Calculated properties

| compound | symmetry | system | theory | interaction energy of the pair (negative for attraction) [eV] |
|---|---|---|---|---|
| NaHg₅S₆ | P1, No. 1 | near pair | rVV10 | -0.009 |